Simulation summary

Formula, Symmetry, System, Theory, Remark, Result
sapphire (Al2O3), -, "Ca–Si complex (Ca_Al–Si_Al), charge +1, spin 1/2, about C1 symmetry, nucleus: O with 4 Al at 1.87 to 2.18 Å and 1 O at 2.12 Å, with the most spin", r2SCAN on HSE06 geometries, in a test radical the isotropic part was over 25% off the all-electron value, isotropic ¹⁷O hyperfine coupling a -79.6 MHz; axial ¹⁷O hyperfine coupling b (A∥ = a + 2b) -74.8 MHz
HfO2, "Pca21, No. 29", "Ti–Zr complex (Ti_Hf–Zr_Hf), charge -2, spin 1, about C1 symmetry, nucleus: O with 1 Zr at 2.04 Å and 2 Hf at 2.10 to 2.14 Å, 3.56 Å from the atom with the most spin", DFT-HSE06, the electron may be partly the host's own, isotropic ¹⁷O hyperfine coupling a -2.62 MHz; axial ¹⁷O hyperfine coupling b (A∥ = a + 2b) -0.62 MHz; quadrupole coupling eQVzz/h of ¹⁷O 1.43 MHz; field-gradient asymmetry η 0.59; net spin on the atom (in its Voronoi cell) 0.012 electrons; net s spin on the atom (in its PAW sphere) 0.001 electrons